Simulation summary

Task: estimate the DD-PBE0 on HSE06 geometries result for a pair made of a Zn atom occupying a Ga lattice site and a Zn atom occupying a Ga lattice site (Zn_Ga–Zn_Ga) in wurtzite gallium nitride (space group P63mc, No. 186) (charge 0, spin 1, about Cs symmetry, nucleus: N with 3 Ga at 1.92 to 1.94 Å and 1 Zn at 2.02 Å, 3.21 Å from the atom with the most spin, mean of 2 alike) (remark: probably depends on the cell's size; the sign means little, as η is near 1).
Answer: quadrupole coupling eQVzz/h of ¹⁴N 0.37 MHz

Q: What does HSE06 give for a pair made of a B antisite on the N site and a Be atom occupying a B lattice site (B_N–Be_B) in hexagonal boron nitride (at the measured lattice, charge 0, spin 1/2, about Cs symmetry, nucleus: N with 3 B at 1.41 to 1.46 Å, 2.66 Å from the atom with the most spin, mean of 2 alike) (remark: the sign means little, as η is near 1)?
A: The quadrupole coupling eQVzz/h of ¹⁴N is -0.53 MHz and the field-gradient asymmetry η is 0.98.

Task: estimate the r2SCAN on HSE06 geometries result for an Os atom occupying an Al lattice site (Os_Al) in w-aluminum nitride (charge +3, spin 1, about C3v symmetry, nucleus: N with 4 Al at 1.87 to 1.98 Å, 2.91 Å from the atom with the most spin).
Answer: quadrupole coupling eQVzz/h of ¹⁴N 0.68 MHz and net spin on the atom (in its Voronoi cell) -0.008 electrons

Q: What does HSE06 give for N on O's site next to N on O's site in hexagonal La2O3 (space group P-3m1) (charge +2, spin 1, on the O site with 6 La at a mean 2.73 Å and the O site with 4 La at a mean 2.39 Å, about Cs symmetry, nucleus: N with 1 N at 1.26 Å and 3 La at 2.46 to 2.61 Å, part of the defect, 1.26 Å from the atom with the most spin) (remark: the sign means little, as η is near 1)?
A: The quadrupole coupling eQVzz/h of ¹⁴N is -0.50 MHz and the field-gradient asymmetry η is 0.91.

Task: estimate the r2SCAN on HSE06 geometries result for an Os atom occupying a Si lattice site (Os_Si) in beta-silicon nitride (charge +2, spin 1, about Cs symmetry, nucleus: N with 2 Si at 1.80 Å and 1 Os at 1.89 Å, 1.89 Å from the atom with the most spin) (remark: the ground state is unsure).
Answer: quadrupole coupling eQVzz/h of ¹⁴N 1.50 MHz and net spin on the atom (in its Voronoi cell) 0.251 electrons

Task: estimate the r2SCAN on HSE06 geometries result for a Sc atom occupying a Si lattice site (Sc_Si) in disilicon dinitride oxide (space group Cmc21, No. 36) (charge 0, spin 1/2, about C1 symmetry, nucleus: N with 3 Si at 1.72 to 1.73 Å, 2.76 Å from the atom with the most spin).
Answer: quadrupole coupling eQVzz/h of ¹⁴N -1.69 MHz and net spin on the atom (in its Voronoi cell) 0.053 electrons

Task: estimate the r2SCAN on HSE06 geometries result for a pair made of a Ti atom occupying a Hf lattice site and a N interstitial defect (Ti_Hf–N_i) in monoclinic hafnium oxide (charge +2, spin 1/2, about C1 symmetry, nucleus: N with 2 O at 1.35 to 1.36 Å, 3 Hf at 2.43 to 2.93 Å and 1 Ti at 2.59 Å, part of the defect and with the most spin).
Answer: quadrupole coupling eQVzz/h of ¹⁴N 5.11 MHz and net spin on the atom (in its Voronoi cell) 0.663 electrons